Au2Pt7Sr3 in #12; BEEF-vdW; density of states N(E) averaged over approximately EF ± 0.4 eV: 0.513 states/eV per atom
Ni5Pd2Co in #160, silver atom occupying a nickel lattice site (site 4 of 5), dopant: Ag, 20%; mTASK; density of states N(E) averaged over approximately EF ± 0.4 eV: 0.968 states/eV per atom; degree of spin polarisation around EF: -72.24 %; total magnetization of the cell: 5.744 Bohr magnetons; maximum local spin moment: 2.142 Bohr magnetons
AgPdSrGe2 in #119, gallium atom occupying a germanium lattice site, 1 of 10 replaced; TM; density of states N(E) averaged over approximately EF ± 0.4 eV: 0.468 states/eV per atom
Ti2MnTe6 in P-3m1; rVV10; density of states N(E) averaged over approximately EF ± 0.4 eV: 0.611 states/eV per atom; degree of spin polarisation around EF: -5.74 %; maximum local spin moment: 2.997 Bohr magnetons
delta-Al3Pd2, cobalt atom occupying a palladium lattice site, 1 of 18 replaced; PBEsol (remark: doubtful: the average over energy may be far from the value at the Fermi level itself, and can even change the other way); density of states N(E) averaged over approximately EF ± 0.4 eV: 0.249 states/eV per atom
W2NbS3Se3 in #156, neutral selenium vacancy defect (site 1 of 3), 36-atom simulation cell; rVV10; density of states N(E) averaged over approximately EF ± 0.4 eV: 0.168 states/eV per atom
Ag3AsSe4 in P-43m; r2SCAN; density of states N(E) averaged over approximately EF ± 0.4 eV: 0.384 states/eV per atom
Al6Au2Ba2Si3 in #107, neutral silicon vacancy defect (site 2 of 3), 26-atom simulation cell; vdW-DF2; density of states N(E) averaged over approximately EF ± 0.4 eV: 0.295 states/eV per atom
Ni6Nb2Ta5 in #166; HSE06; density of states N(E) averaged over approximately EF ± 0.4 eV: 0.715 states/eV per atom
Cu2ZnAsS4 in I-42m, P substituting for S, 1 in 16; r2SCAN+SOC; density of states N(E) averaged over approximately EF ± 0.4 eV: 0.277 states/eV per atom
Sn2Ag6Sr in #123, palladium atom occupying a silver lattice site (14-fold site), 1 of 24 replaced; r2SCAN; density of states N(E) averaged over approximately EF ± 0.4 eV: 0.290 states/eV per atom
MgMnIn4S8 in R3m, Hg substituting for In (4-fold site), 1 in 8; PBEsol (remark: not the ground state); density of states N(E) averaged over approximately EF ± 0.4 eV: 0.153 states/eV per atom; degree of spin polarisation around EF: 70.77 %; total magnetization of the cell: 8.988 Bohr magnetons; maximum local spin moment: 4.129 Bohr magnetons
Mo5Ta11 in #6; r2SCAN; density of states N(E) averaged over approximately EF ± 0.4 eV: 0.982 states/eV per atom
AlZrSc2Si in #123; PBEsol; density of states N(E) averaged over approximately EF ± 0.4 eV: 0.538 states/eV per atom; isotropic shear modulus μ (Hill approximation): 47.44 GPa; Hill-averaged Young's modulus: 117.8 GPa; elastic stiffness constant C11: 201.4 GPa; elastic stiffness constant C12: 5.97 GPa; elastic stiffness constant C13: 8.36 GPa
PtRh2YB in #10, zirconium atom occupying an yttrium lattice site, 1 of 6 replaced; PBEsol; density of states N(E) averaged over approximately EF ± 0.4 eV: 0.336 states/eV per atom
W5MoAl2 in P-4m2, neutral Mo vacancy, 32-atom cell; r2SCAN; density of states N(E) averaged over approximately EF ± 0.4 eV: 0.445 states/eV per atom